DFT results

Q: What does r²SCAN+rVV10 give for the reaction O-H* + Ru(EtCp)2 → O-Ru(EtCp)* + EtCpH (Ru(EtCp)2 = bis(ethylcyclopentadienyl)ruthenium) at a full inhibitor layer of (dimethylamino)trimethylsilane (bound by SiMe3(NMe2) + H* → SiC3H9* + C2H7N; 2.5 per nm²), less one molecule per cell, on amorphous HfO$_{2}$ with 6.7 OH/nm² (1.19 nm² supercell) (remark: not checked against measurements; from a constrained structure, not a true saddle; one patch of a glass that a learned potential made)?
A: The energy of the transition state with respect to the separated reactants is 1.36 eV, the activation barrier relative to the adsorbed state is 2.41 eV and the change in transition-state energy on inhibition, inhibited minus uninhibited, most favourable site on each surface is 0.68 eV.

Task: estimate the rev-vdW-DF2 result for the reaction MoH2Cp2* → MoH2(cyclo[CCHCHCHCH])(Cp)* + H* on Si-terminated tetragonal MoSi2(112) precovered with 15.7 Si per nm² (surface cell area 1.65 nm²) (remark: this method missed its lab check on clean surfaces' barriers; the barrier may be far too high, as the path may not begin at the reactant's lowest pose; the surface itself rearranges; the layer rearranges into a lower form than its reference; the search may have missed a lower arrangement of the layer; the layer is metastable; the clean surface's value is doubtful; it binds differently on the clean surface).
Answer: transition-state destabilization relative to the clean surface, both energies referenced to the gas (positive = less stable) 0.40 eV

Task: estimate the r²SCAN result for an O vacancy near the interface of SiO2 on Si0.75Ge0.25(001) strained to Si (2.7 Å into the amorphous SiO2 from interface 1, at a site bonded to 2 Si) (remark: one site in one model; not converged with the cell's size; the same calculation in HSE06 missed its lab check).
Answer: U_eff (q = +1) -2.10 eV

Task: estimate the ωB97M-V//ωB97X-D3(BJ) result for gaseous NbOBr (name: bromooxoniobium).
Answer: E(cation, optimized) − E(cation, neutral geometry) -0.15 eV and anion relaxation energy (E$_{relaxed}$ − E$_{neutral}$ geometry) -0.18 eV

Q: What does r²SCAN+rVV10 give for carbon-doped tetragonal-phase HfO$_{2}$ (P42/nmc), doping level 6.25% of cation sites (relaxed lattice parameters and positions (zero stress), one Hf$_{30}$C$_{2}$O$_{64}$ SQS, no configurational averaging) (remark: the tetragonal cell is distorted, and is tetragonal only on average)?
A: The mean Bader charge on C atoms is 2.36 e, the mean Bader charge on Hf atoms is 2.74 e and the mean Bader charge on O atoms is -1.36 e.

Q: What does transition-state theory on ωB97M-V//r²SCAN+rVV10 with a CCSD(T) cluster correction give for the reaction O-InMe2* + H2O → O-InMe(OH)* + CH4 (co-reactant's ligand exchange; following O-H* + InMe3 → O-InMe2* + CH4; the grafted In is bonded to one O and one OH of the surface) on low-cristobalite SiO$_{2}$(101) with 4.9 single silanol groups per square nanometre (1.63 nm² surface cell) (remark: r2SCAN+rVV10 missed its lab check on barriers)?
A: The log10 of the rate constant in s⁻¹ from the adsorbed state at 300 °C is 2.4 and the log10 of the rate constant in s⁻¹ from the adsorbed state at 400 °C is 4.1.

Task: estimate the r²SCAN result for wurtzite AlN containing 16.7 at.% ytterbium relative to total cations (unstressed, one Al$_{40}$Yb$_{8}$N$_{48}$ SQS, uniform polarity inversion across the flat-layer hexagonal state) (remark: the same calculation in r2SCAN+rVV10 missed its lab check; real films switch at far lower fields).
Answer: intrinsic coercive field for forward switching, from the steepest slope of the energy path 26.9 MV/cm and homogeneous-switching coercive field from the path's steepest slope, backward 26.7 MV/cm

Task: estimate the optB88-vdW//rev-vdW-DF2 result for the Ti(C$_{6}$H$_{6}$)$_{2}$ adsorbate on the Si termination of TiSi(210) (axis convention b < c < a) (remark: the same calculation in rev-vdW-DF2 missed its lab check on binding energies).
Answer: Gibbs adsorption energy within the harmonic approximation at 200 °C and 10 Pa 0.16 eV, Gibbs adsorption energy within the harmonic approximation at 300 °C and 10 Pa 0.42 eV and Gibbs adsorption energy within the harmonic approximation at 400 °C and 10 Pa 0.66 eV

Task: estimate the r²SCAN-D4//ωB97X-D3(BJ) result for the gas-phase dissociative electron attachment e⁻ + SnCl2(NMe2)2 → SnCl2(NMe2) + NMe2⁻ (remark: not checked against measurements).
Answer: E$_{th}$ (thermochemical, 0 K) 1.32 eV

Task: estimate the B2GP-PLYP-D3(BJ)//ωB97X-D3(BJ) result for the gas-phase DEA channel SiCl$_{2}$(NiPr$_{2}$) + e⁻ → SiCl$_{2}$⁻ + NiPr$_{2}$ (remark: not checked against measurements).
Answer: E$_{th}$ (thermochemical, 0 K) 1.10 eV

Q: What does GGA-PBEsol give for orthorhombic BiBa$_{2}$Sb$_{2}$ in #71 (crystal structure from r²SCAN, cell edges a, b, c in order of increasing length) (remark: without dispersion, so weakly bound layers or chains may lie too far apart)?
A: The Sharvin conductance per unit area through the (001) plane is 0.0743 ×10¹⁵ S/m², the Sharvin conductance per unit area through the (100) plane is 0.211 ×10¹⁵ S/m², the Sharvin conductance per unit area through the (010) plane is 0.437 ×10¹⁵ S/m², the Sharvin conductance per unit area through the (110) plane is 0.305 ×10¹⁵ S/m², the Sharvin conductance per unit area through the (101) plane is 0.197 ×10¹⁵ S/m² and the Sharvin conductance per unit area through the (011) plane is 0.354 ×10¹⁵ S/m².

Q: What does HSE06 on r²SCAN geometries give for an O atom (bonded to 2 In and 2 Zn; 2.92 Å from the defect) at interstitial H (charge -1; as a hydroxyl; nearest metals Zn at 2.3 Å, Ga at 2.3 Å, In at 2.5 Å, Ga at 2.8 Å and In at 2.8 Å) in amorphous InGaZnO4 (cooled at 3 K/ps) (remark: such values missed their lab check; a learned potential made the glass; it may ionize in a larger cell; metals trap two of the electrons, and in HSE06 such forms are almost never as stable as charge +1)?
A: The oxygen-17 quadrupolar coupling C_Q is -2.28 MHz.